Calculated properties

Ca2GeO4 in Imma, #74
functional: r2SCAN
total magnetic moment per atom: 0.00 Bohr magnetons per atom